HfTiN [Cmmm], (010) surface, ending in Ti2N2 over Hf and, on the other side, ending in Hf over Hf by r2SCAN meta-GGA -> mean surface energy γ 2.39 J m⁻², isotropic part of the mean tensile surface stress 3.0 N/m
α-quartz SiO2, sulfur–lithium defect pair (S_O–Li_i) by HSE06 hybrid DFT (remark: the host may rearrange around S_O–Li_i(-1); the host may rearrange around Li_i(-1)) -> binding energy Eb for n-type limit, EF = Ec (> 0 is attractive) 0.73 eV
NbO(AsO4) [#85], praseodymium at the niobium position by r²SCAN with HSE06 band edges -> ZPL energy for electron capture by the -1 charge state 2.87 eV, reorganization energy for electron capture by the q = -1 defect 1.39 eV, average phonon energy for electron capture in charge state -1 71 meV, lower limit of the Huang-Rhys parameter for electron capture at q = -1 19.4, classical ΔEb for nonradiative electron capture at charge -1 0.40 eV, emission peak energy for radiative electron capture in charge state -1 1.48 eV
4H-SiC [#186], interstitial titanium by HSE06 hybrid DFT -> (+4/+3) charge transition level above the VBM 0.22 eV, (+4/+3) charge transition level below the CBM 2.92 eV, (+3/+2) charge transition level above the VBM 0.73 eV, (+3/+2) charge transition level below the CBM 2.41 eV, (+2/+1) charge transition level above the VBM 1.89 eV, (+2/+1) charge transition level below the CBM 1.25 eV
Mg4Ag2In5 (100) surface [#10], terminated by half a plane of In, with In and Mg beneath by r2SCAN meta-GGA -> direction-averaged surface stress (tensile positive) 1.3 N/m
K2Co(CO3)2·4H2O (10-2) surface [#14], H-terminated, with K beneath by r²SCAN+U+rVV10 -> position of filled surface states above the valence band edge 0.21 eV, direction-averaged surface stress (tensile positive) 0.0 N/m
o-HfO2 [#29], magnesium–strontium defect pair (Mg_Hf–Sr_Hf) by r2SCAN meta-GGA -> metastable (-3/-4) charge transition level above the VBM 1.22 eV
gamma-LiIO3 (110) surface, LiO-terminated, with Li beneath, from the bulk band edges by r2SCAN meta-GGA -> ionization potential (IP) 7.05 eV
LaGaTe2 [#11], tellurium vacancy, at (0.72, 0.25, 0.93), Wyckoff 2e, for the growth condition that minimizes the defect's E_f by r²SCAN+rVV10 with HSE06 band edges -> E_form at the VBM (q = +2) 0.91 eV, E_form at the VBM (q = +1) 1.60 eV, E_form at the VBM (q = 0) 2.33 eV, E_form at the VBM (q = -1) 3.30 eV, E_form at the VBM (q = -2) 4.28 eV, E_form at the VBM (q = -3) 5.43 eV
Sm(IO3)3·2H2O (010) surface [#2], terminated by half a plane of O, with half a plane of H, O, 2 H, half a plane of O and IO beneath, from the bulk band edges by r²SCAN+rVV10 (remark: 4f levels left out) -> ionization potential (IP) 8.00 eV
Ca5MgZn2 [I4/mcm], (101) surface, ending in half a plane of Ca over Ca and Zn by r2SCAN meta-GGA -> electron work function 2.73 eV
V9Te8 [P1], (100) surface, ending in 2 Te over V, from the bulk band edges by r2SCAN meta-GGA -> ionization potential (IP) 5.03 eV
rutile GeO2, arsenic–arsenic defect pair (As_Ge–As_Ge) by r2SCAN meta-GGA -> energy of the lowest-lying structure found with net charge +2 and pair distance 4.41 Å, referenced to the closest pair -0.11 eV
Ti7TaC8 [#225] by r2SCAN meta-GGA -> volume 10.3 Å³/atom
Sr6HfO8 [#225], neutral strontium vacancy, Sr-rich growth conditions by r2SCAN meta-GGA -> defect formation energy (no ionic relaxation) 9.34 eV, Δμ_tot 2 Bohr magnetons
AgSbSO2F6 [P21/c], (10-1) surface, ending in 4 F over F, from the bulk band edges by HSE06 hybrid DFT -> CBM depth below vacuum 4.35 eV